First-principles data

r²SCAN+D3(BJ) gives ordered CuIn0.5Al0.5O2 (space group P-3m1) (ε_biax = +2% in the (10-10) plane) a lowest optical phonon frequency at Γ (imaginary shown as negative) of 58.44 1/cm.

mBJ predicts that Ga2InN3 (space group R3) (+1.6% [0001] uniaxial strain, lateral dimensions fixed) has a calculated energy gap of 1.83 eV.